{"compound": "radium calcium chloride RaCaCl₄", "space_group": "P2/c, #13", "method": "r2SCAN+rVV10", "energy above the ground-state hull [meV/atom]": 33, "cohesive energy per atom [eV/atom]": 4.38, "mass density [g/cm^3]": 3.61, "heat of formation with spin-orbit effects included [eV/atom]": -2.855}
{"compound": "HgC₂NH₂I₂", "space_group": "P1̄, #2", "method": "HSE06", "calculated direct gap E_g^dir [eV]": 3.46, "calculated E_gap with SO coupling [eV]": 3.14, "calculated smallest same-k valence-to-conduction gap with SOC [eV]": 3.24}